{"formula": "clean W(110) surface", "case": "reaction [C4H7O]* + HfCp(NMe2)3 → NMe2* + [C4H7O]Hf(C5H5)(NMe2)2* (HfCp(NMe2)3 = (cyclopentadienyl)tris(dimethylamido)hafnium) at a full inhibitor layer of butanal (bound by butanal → C4H7O* + ½ H2; 4.0 per nm²), 1.48 nm² cell", "xc": "r2SCAN+rVV10", "remark": "not checked against measurements; from a constrained structure, not a true saddle", "transition-state energy referenced to the reactants at infinite separation [eV]": 3.73, "activation barrier from the adsorbed state [eV]": 4.43}
{"formula": "low-density a-InGaZnO4 model with ρ = 5.53 g·cm⁻³", "case": "Ga atom (with a share of the trapped electrons; neighbours O at 1.89, 1.90 and 1.93 Å; nearest metal Zn at 2.42 Å; 3.73 Å from the defect) at interstitial H (charge -1; as a hydroxyl; nearest metals Zn at 2.4 Å, Zn at 2.6 Å, In at 2.8 Å, Zn at 3.2 Å and In at 3.3 Å)", "xc": "LAK ΔSCF on r2SCAN geometries", "remark": "not checked against measurements; a learned potential made the glass; metals trap two of the electrons, and in HSE06 such forms are almost never as stable as charge +1; without the cell's charged background, about 0.2 eV higher per unit of positive charge", "Ga 2p core-level shift (CLS) from the mean Ga binding energy in the pristine film [eV]": -0.76}
{"formula": "reaction Ni(CH2CHCH2)Cp(g) + SiH3N(CH3)2(g) → NiSi(s) + 8/5 CpH(g) + CH3NCH2(g) + 11/5 H2(g)", "xc": "CCSD(T) with measured sublimation enthalpies and rev-vdW-DF2's formation energy of the solid", "enthalpy of reaction at 298 K [eV]": 0.23}
{"formula": "tetragonal (P42/nmc) Hf0.5Zr0.5O2 with Ti on 6.25% of the cation sites", "case": "stress-free, one quasi-random Hf15Zr15Ti2O64 cell", "xc": "r2SCAN+rVV10", "volume per cation [Å3]": 33.24}
{"formula": "cubic Y2O3", "sg": "Ia-3", "case": "Cl migration by the vacancy mechanism, path: the lowest for long-range travel, on O's site, paired with a vacancy of O, charge +3", "xc": "DFT-HSE06", "remark": "a rival form or path lies close; not checked against measurements", "activation volume for migration (positive when the barrier increases with pressure) [Å3]": 5.8, "lowest slope of migration energy vs. tensile biaxial strain in the (001) plane among hop orientations [meV/%]": -152, "maximum ∂E_m/∂ε_biax over orientations, (001) plane, tensile strain positive [meV/%]": 39, "minimum strain derivative of the migration barrier over orientations, uniaxial stress along [110] (tensile strain positive) [meV/%]": -111, "max. dE_m/dε over orientations (uniaxial stress ∥ [110], tensile ε > 0) [meV/%]": 17}
{"formula": "HfO2:(Sc,Ta) in the polar Pca2₁ phase, on 6.25% and 6.25% of cation sites respectively", "case": "stress-free, one quasi-random Hf28Sc2Ta2O64 cell", "xc": "r2SCAN+rVV10", "Bader charge of Sc (average) [e]": 2.13, "Bader charge of Hf (average) [e]": 2.73, "Bader charge of Ta (average) [e]": 3.04, "Bader charge of O (average) [e]": -1.36}
{"formula": "Si-terminated C54-TiSi2(111) surface with adsorbed cyclo[CH(SiH3)CHCHCHCH]", "xc": "optB88-vdW//rev-vdW-DF2", "remark": "the same calculation in rev-vdW-DF2 missed its lab check; some starts fell apart, so it may be short-lived", "E_ad (negative = bound) [eV]": -0.65, "formation energy w.r.t. SiH4(g) + CH4(g) + H2(g) [eV]": 5.31}
{"formula": "C2H4 on C-precovered Rh(111) (4.0 C/nm²)", "case": "1.01 nm² cell", "xc": "rev-vdW-DF2", "adsorbate net charge from Bader charge analysis [e]": 0.03, "ΔΦ (after minus before adsorption) [eV]": -0.53, "highest-frequency harmonic mode of the adsorbate [cm⁻¹]": 3105}
{"formula": "gaseous Ir(N2)", "case": "name: (dinitrogen)iridium", "xc": "ωB97M-V//ωB97X-D3(BJ)", "remark": "a ground state's spin is unsure; spin-contaminated", "ΔE_relax (anion, neutral geometry → anion geometry) [eV]": -0.09}
{"formula": "polar orthorhombic (Pca21) HfO2", "case": "(101) film at 0% biaxial strain, uniform polarization reversal with the polar and spacer layers swapping roles", "xc": "DFT-r2SCAN", "remark": "the same calculation in r2SCAN+rVV10 missed its lab check; real films switch at far lower fields", "theoretical intrinsic coercivity from the steepest slope of the polarization-reversal path, forward [MV/cm]": 13.5, "intrinsic E_c from the steepest slope of the path (backward) [MV/cm]": 13.6}
{"formula": "Si", "sg": "Fd-3m", "case": "struck Si lattice atom, bonded to 4 Si, 144-atom cell at 0 K, kicked about 3° off [111], 3° from pointing at a bonded neighbour, on a line that passes 0.1 Å from the Si atom 2.4 Å ahead, one trajectory after a recoil of 13.1 eV", "xc": "r2SCAN molecular dynamics", "PKA kinetic energy at t = 3.58 fs [eV]": 12.01, "PKA kinetic energy at t = 4.82 fs [eV]": 10.97, "PKA kinetic energy at t = 7.51 fs [eV]": 7.35, "PKA kinetic energy at t = 11.07 fs [eV]": 2.04, "PKA kinetic energy at t = 16.54 fs [eV]": 0.09, "PKA kinetic energy at t = 25.19 fs [eV]": 0.67}
{"formula": "HfN", "sg": "Fm-3m", "case": "vacancy-mediated Si diffusion, on N's site, paired with a vacancy of N", "xc": "DFT-r2SCAN", "remark": "not checked against measurements; activation energies built on it missed their lab check", "E_m (3D) [eV]": 3.50, "energy of the highest solute–vacancy exchange transition state above the lowest-energy solute–vacancy pair [eV]": 3.50}
{"formula": "Zn-Hf co-doped wurtzite GaN with 8.33% Zn and 8.33% Hf on the cation sites", "case": "(0001) film at 0% biaxial strain, one quasi-random Ga40Zn4Hf4N48 cell", "xc": "r2SCAN+rVV10", "ECN of Ga": 4.0, "average length of bonds to Ga [Å]": 1.948, "ECN of Zn": 4.0, "average length of bonds to Zn [Å]": 2.033, "ECN of Hf": 4.0, "average length of bonds to Hf [Å]": 2.039}
{"formula": "W_6 on O-terminated TiN(111), O filling every site of the next N layer", "case": "lowest form found, unreacted with the surface", "xc": "DFT-PBEsol", "remark": "the same calculation in r2SCAN+rVV10 missed its lab check; the program warned about an electronic state; an idealized termination", "E_detach (one atom to an isolated adatom) [eV]": 2.03}
{"formula": "As(NMe2)3 adsorbed on α-cristobalite SiO2(101) with 4.9 single silanols per nm²", "case": "coverage 0.61 per nm², intact", "xc": "r2SCAN+rVV10", "distortion energy of the surface on adsorption [eV]": 0.28, "molecular deformation energy on adsorption [eV]": 0.09, "interaction energy of the deformed adsorbate and surface [eV]": -1.36, "ΔE_c,nl on adsorption (nonlocal dispersion term) [eV]": -0.45}
{"formula": "LuNi", "sg": "Pnma", "case": "r2SCAN structure, axes b < c < a", "xc": "r2SCAN + SOC + Boltzmann transport with a constant mean free path", "remark": "the same calculation in r2SCAN missed its lab check; a component's sign depends on the scattering that is assumed; so anisotropic that a polycrystal's value can lie far from the mean", "initial slope dρ_H/dB of the ordinary Hall resistivity for B ∥ a at 295 K (negative if electron-like) [×10⁻¹⁰ m³/C]": -0.483, "ordinary low-field Hall coefficient R_H for B ∥ b at 295 K (negative for electrons) [×10⁻¹⁰ m³/C]": -0.420, "ordinary part of the weak-field Hall coefficient at 295 K for H//c (R_H < 0 if electron-like) [×10⁻¹⁰ m³/C]": 1.58, "low-field ordinary Hall constant at 295 K, averaged over field directions (positive if hole-like) [×10⁻¹⁰ m³/C]": 0.227}
{"formula": "HCl adsorbed on the hydroxylated (10-10) surface of wurtzite ZnO carrying 3.0 terminal OH, 3.0 bridging OH and 3.0 H2O per nm²", "case": "coverage 0.75 per nm², reacted: split into Cl (unbound) and H (on O), 1 Cl-H bond opened", "xc": "rev-vdW-DF2//r2SCAN+rVV10", "remark": "not checked against measurements; other products may be lower", "reactive chemisorption energy, gas-phase reference (negative = exothermic) [eV]": -1.05}
{"formula": "gas-phase reaction GaMe2(OiPr) + NH3 → GaMe(NH2)(OiPr) + CH4", "xc": "PBE0-D3(BJ)", "absolute wavenumber of the transition state's imaginary normal mode [cm⁻¹]": 1513, "d(N-H) of the breaking bond in the transition state [Å]": 1.335, "d(Ga-C) of the breaking bond in the transition state [Å]": 2.251, "d(C-H) of the forming bond in the transition state [Å]": 1.415, "d(Ga-N) of the forming bond in the transition state [Å]": 1.963}
{"formula": "gaseous GeH2(PMe3)", "case": "name: dihydrido(trimethylphosphine)germanium", "xc": "binary-encounter-Bethe (BEB) theory on Hartree-Fock orbitals with an ωB97M-V threshold", "remark": "not checked against measurements", "maximum of the total ionization cross section σ_ion(E) for electron collisions [Å²]": 17.0, "electron energy at the ionization cross section maximum [eV]": 63}
{"formula": "amorphous In-Ga-Zn-O (In:Ga:Zn = 3:1:2)", "case": "O atom (bonded to 3 In and 1 Zn; 3.38 Å from the defect) at an O vacancy (charge +2; the missing O was bonded to 1 In, 1 Ga and 2 Zn; nearest metals Zn at 2.3 Å, In at 2.7 Å, Zn at 2.7 Å, Ga at 2.9 Å and Ga at 3.3 Å)", "xc": "DFT-r2SCAN", "remark": "not checked against measurements; a learned potential made the glass; without the cell's charged background, about 0.2 eV higher per unit of positive charge; with the core hole its sign may differ", "ΔE_B(O 1s, initial state) with respect to the pristine-film O average [eV]": 0.25, "O 1s BE shift (initial state only, same atom, defective minus pristine) [eV]": 0.03}
{"formula": "gas-phase dissociation SiMe2F(NHSiMe3)⁺ → SiMe2(NHSiMe3)⁺ + F", "xc": "ωB97M-V//ωB97X-D3(BJ)", "remark": "not checked against measurements", "E_diss at 0 K [eV]": 3.70}
{"formula": "one Rh atom filling a single Si vacancy in the top atomic layer of the Si-terminated (111) facet of CoSi2", "case": "Rh relaxes off the site", "xc": "rev-vdW-DF2", "vertical position of Rh above the clean surface's outermost atoms [Å]": -2.13, "Rh displacement from the ideal lattice site [Å]": 2.13, "Rh–Si nearest-neighbour distance [Å]": 2.45, "Rh–Co nearest-neighbour distance [Å]": 2.60, "Bader net atomic charge Q(Rh) [e]": -0.75, "max. host atom displacement [Å]": 0.38}
{"formula": "gaseous PdMe2(cod)", "case": "cod: 1,5-cyclooctadiene", "xc": "ωB97M-V//PBE0-D3(BJ)", "ground-state multiplicity": 1}
{"formula": "Si(001)-(2×1):H surface, apart from the reacting sites", "case": "reaction CH3* + H* → CH4(g) (recombinative desorption) at facing atoms of two dimer rows (Ge-CH3 and Ge-H), 2.36 nm² cell", "xc": "r2SCAN+rVV10", "TS distance between the C and H atoms that become bonded [Å]": 1.44, "d(Ge–C) at the TS (bond cleaved) [Å]": 2.53, "d(Ge–H) at the TS (bond cleaved) [Å]": 1.79, "lower bound on the imaginary frequency of the transition state [cm⁻¹]": 1039}
{"formula": "a-Ta2O5 (4.7 OH/nm²)", "case": "reaction O-H* + Hf(NO3)4 → O-Hf(NO3)3* + HNO3, 1.27 nm² cell", "xc": "HSE06-D3(BJ)//r2SCAN+rVV10", "remark": "not checked against measurements; one patch of a glass that a learned potential made; the slab has a lower form", "ΔE_r for forming the adsorbed products from the non-interacting reactants [eV]": -1.28, "E(separated products) − E(separated reactants) [eV]": -1.09, "energy of desorption of the volatile product [eV]": 0.19}
{"formula": "Re + Au system (two neutral atoms in free space)", "case": "lowest electronic state found, relative to the separate atoms", "xc": "scalar-relativistic PBE0", "remark": "not checked against measurements; lacks spin-orbit coupling, which matters here", "interaction energy ΔE_int at 1.8 Å [eV]": 7.473, "interaction energy ΔE_int at 2 Å [eV]": 1.555, "interaction energy ΔE_int at 2.2 Å [eV]": -0.963, "interaction energy ΔE_int at 2.4 Å [eV]": -1.816}
{"formula": "gaseous Ru(NH2)2", "case": "name: diamidoruthenium", "xc": "ωB97M-V//ωB97X-D3(BJ)", "remark": "the singlet is spin-contaminated, so the true gap is probably about twice this; a ground state's spin is unsure", "singlet energy relative to the triplet (without ZPE) [eV]": 0.22}
{"formula": "elementary step C2H5* + * → CH3* + CH2* on Ir(111)", "xc": "harmonic transition-state theory on RPBE//rev-vdW-DF2", "base-10 logarithm of the forward reaction rate constant in s⁻¹ at 200 °C": -3.0, "base-10 logarithm of the forward reaction rate constant in s⁻¹ at 300 °C": -0.1, "base-10 logarithm of the forward reaction rate constant in s⁻¹ at 400 °C": 1.9, "common logarithm of the rate constant of the back reaction in s⁻¹ per site, at 300 °C and unit coverages": 0.6}
{"formula": "an isolated pair of neutral Br and Sb atoms", "case": "lowest electronic state found, relative to the separate atoms", "xc": "scalar-relativistic ωB97M-V", "remark": "not checked against measurements", "interaction energy ΔE_int at 2.2 Å [eV]": -1.985, "interaction energy ΔE_int at 2.4 Å [eV]": -2.677}
{"formula": "gaseous AgCl(PH3)", "case": "name: chloro(phosphine)silver", "xc": "ωB97M-V without VV10//ωB97X-D3(BJ)", "remark": "not checked against measurements", "isotropic static electronic polarizability [Å3]": 10.6}
{"formula": "MoF* on the Si-terminated hexagonal MoSi2(10-11) surface", "xc": "optB88-vdW//rev-vdW-DF2", "remark": "the same calculation in rev-vdW-DF2 missed its lab check", "formation energy with Mo(s), HF(g) and H2(g) as reference states [eV]": -0.90}
{"formula": "gaseous AlBr3(SMe2)", "case": "name: tribromo(dimethyl sulfide)aluminium", "xc": "PBE0-D3(BJ)//ωB97X-D3(BJ)", "remark": "not checked against measurements", "vertical IE [eV]": 9.53, "adiabatic ionisation energy [eV]": 9.20, "adiabatic EA with the anion optimized to a complex of weakly interacting fragments [eV]": 1.14, "anion vertical detachment energy (anion consists of loosely bound fragments) [eV]": 4.73}